Simulation summary

## BaInGa2Ge (100) (C2), 9.7 Å thin film
AM05 results
remark: doubtful
average DOS within approximately ±0.2 eV of the Fermi level: 0.350 states/eV per atom